Computed values

Formula; Space group; Case; Functional; Remark; Highest stable charge q [e]; Lowest stable defect charge state [e]
zinc-blende GeSi; -; As_{Si}; DD-RSH-CAM; this method missed its lab check; 1; 0.00
AlSb; -; Mo_{Al}; r²SCAN+rVV10 with HSE06 band edges; a further charge may be stable; 1; -2
CdI2-type HfS2; -; Ta_{i}; r²SCAN+rVV10 with HSE06 band edges; a lower state may be missing; 5; 0.00
4H-SiC; P63mc; Mo on Si's site, on the 2a site with 4 C neighbours at a mean 1.88 Å; DD-RSH-CAM; -; 2; -1